Simulation summary

GeO10SnZr3 (space group R3m, #160) | DFT-HSE06 (remark: doubtful: it includes the strain energy of another functional's geometry) | enthalpy of formation: -2.6 eV atom⁻¹